Computed values

| crystal | method | remark | energy of adsorption from the free atom (negative for stable adsorption) [eV] |
|---|---|---|---|
| Ag/Ir(111) (single adatom, 1.5% biaxial tensile strain) | GGA-PBEsol | the same calculation in r2SCAN+rVV10 missed its lab check on metal adatoms | -2.906 |
| indium adatom on copper (110) | RPBE | the same calculation in r2SCAN+rVV10 missed its lab check on metal adatoms | -2.446 |